Simulation summary

formula & space group & case & theory & remark & result \\
\hline
MgLaPd2Al & P4/nmm & (100) surface, 8.5 Å film & WC & - & WF 3.2 eV \\
Ti4GaGeN2 & P-6m2 & (11-20) face, 4.5 Å slab & HSE06 & - & WF 3.4 eV \\
FeBi2HfO6 & P21/c & lead-on-bismuth substitution, 1-in-8 replacement & PBEsol & - & substitution energy E_sub -0.8 eV \\
Mg2Ga & P-62m & - & r²SCAN & - & DOS within ~0.4 eV of E_F 0.384 states/eV per atom \\
BeZnS2 & - & thin film exposing the (11-20) face, t_film ≈ 7 Å, surface ∥ parent {110}_cubic, outermost S → Se & HSE03 & - & EA 2.9 eV \\
Zr3In & P63/mmc & neutral In-on-Zr antisite (site 2 of 2), 32-atom cell, Zr-rich & r²SCAN & - & E_form 1.2 eV \\
Pb7SnSe8 & P-1 & neutral lead-site vacancy (site 2 of 4), 32 atoms per supercell, pure elements as reference & optB86b-vdW & doubtful: it includes the strain energy of another functional's geometry & E_form 2.1 eV \\
NbW3Se5Te3 & P3m1 & bromine-on-selenium substitution (site 3 of 5), 1-in-15 replacement & r²SCAN & doubtful: it includes the strain energy of another functional's geometry & substitution energy E_sub 1.5 eV \\
GeSi8C & R3m & gallium-on-silicon substitution (site 1 of 8), 1-in-32 replacement & PET-OMat-S (machine-learned potential) & - & substitution energy E_sub 0.7 eV \\
Y2SnN & R-3m & neutral tin-site vacancy, 28 atoms per supercell, pure elements as reference & PET-OMat-S (machine-learned potential) & - & E_form 1.8 eV \\
Ru3CoAl4 & P4/mmm & copper-on-cobalt substitution, 1-in-4 replacement & PBEsol & - & DOS within ~0.4 eV of E_F 0.665 states/eV per atom \\
BaSrPbV2O8 & R3m & - & r²SCAN & doubtful: the cell and its end members may not have kept one structure & E_mix (ref. Ba2SrV2O8 and SrPb2V2O8, both R-3m) 0.243 meV/atom \\
VNi5 & C2/m & (1 1 0) face, 12.5 Å slab & HISS & - & DOS within ~0.2 eV of E_F 0.489 states/eV per atom \\
Na3Pb2Cl8 & P-1 & - & PET-MAD-S 1.6 (machine-learned potential) & - & Debye temperature (elastic) 157.8 K \\
VCrRuGa & F-43m & (1 1 0) face, 8.4 Å slab & PBEsol+DMFT & - & maximum long-time d-shell magnetic moment in the paramagnetic phase 3.877 Bohr magnetons; largest instantaneous d-shell moment m_inst 4.046 Bohr magnetons \\
tetrataenite (NiFe) & - & (1 1 0) face, 8.7 Å slab & PBEsol & - & DOS within ~0.2 eV of E_F 0.878 states/eV per atom; near-E_F spin polarization -59.27 %; largest local magnetic moment (spin contribution) 2.888 Bohr magnetons \\
In2B5N7 & Cm & - & HSE06 & doubtful: this method may have relaxed the cell to another structure than the given one & calculated largest eigenvalue gap in the neighborhood of the Fermi level 2.173 eV; calculated highest occupied to lowest unoccupied eigenvalue gap 2.173 eV \\
In3GaAs3Sb & P1 & neutral indium-on-antimony antisite defect, 32-atom supercell & HSE06 & - & calculated highest occupied to lowest unoccupied eigenvalue gap 0.052 eV \\
VMnGa & I4mm & neutral vanadium-site vacancy, 27 atoms per supercell, pure elements as reference & PET-OMat-S (machine-learned potential) & - & E_form 1.7 eV \\
MgSn4ZnO6 & - & two-dimensional crystal & r2SCAN+D3(BJ) & doubtful & EA 2.6 eV \\
D0c Pt3Al & - & iron-on-aluminum substitution, 1-in-8 replacement & N12 & - & DOS within ~0.4 eV of E_F 0.614 states/eV per atom; near-E_F spin polarization -4.79 %; largest local magnetic moment (spin contribution) 3.192 Bohr magnetons \\
IrGaAl4 & Fddd & iron-on-iridium substitution, 1-in-4 replacement & vdW-DF2 & doubtful: it includes the strain energy of another functional's geometry & substitution energy E_sub 2.2 eV \\
Sc7NiI12 & R-3 & neutral iodine-site vacancy (site 1 of 2), 40-atom supercell & optPBE-vdW & doubtful: the moment doesn't fit the electron count, so bands are partly filled on this k-mesh & net spin magnetisation per cell 1.142 Bohr magnetons; largest local magnetic moment (spin contribution) 0.477 Bohr magnetons \\
Ba2In2O5 & Ima2 & thallium-on-indium substitution (4-fold site), 1-in-8 replacement & PBEsol & - & substitution energy E_sub 2.0 eV \\
Sc3Ir2CoSn3 & P-62m & neutral tin-site vacancy, 27-atom supercell & r²SCAN & - & DOS within ~0.4 eV of E_F 0.478 states/eV per atom; near-E_F spin polarization -6.41 %; net spin magnetisation per cell 1.694 Bohr magnetons; largest local magnetic moment (spin contribution) 0.828 Bohr magnetons \\
CaNi2Ga & P63/mmc & (10-10) face, 3.5 Å slab & HSE06 & doubtful: it includes the strain energy of another functional's geometry & surface energy per unit area 1.5 J/m^2 \\
MnB & Cmcm & - & PBEsol+SOC & - & DOS within ~0.2 eV of E_F 0.542 states/eV per atom; largest local magnetic moment (spin contribution) 1.830 Bohr magnetons; maximum absolute site-resolved orbital moment m_orb 0.013 Bohr magnetons \\
Y2IrNi & P21/m & - & PBEsol & without LO-TO splitting & ω_max(Γ) 193 cm-1 \\
Na2SrO2 & P-3m1 & lanthanum-on-strontium substitution, 1-in-6 replacement & PBEsol & doubtful & net spin magnetisation per cell 0.312 Bohr magnetons; largest local magnetic moment (spin contribution) 0.004 Bohr magnetons \\
Cs2Rb2HgBi2 & R-3m & (11-20) face, 12.7 Å slab & HSE06 & - & surface energy per unit area 0.2 J/m^2 \\
monoclinic GeO2 & - & (0 0 1) face, 7.0 Å slab & PET-OMAD-S (machine-learned potential) & - & surface energy per unit area 1.3 J/m^2 \\
ScZr2Zn3 & P4/mmm & (1 0 1) face, 12.4 Å slab & PBEsol & - & calculated VBM–CBM gap 0.0 eV \\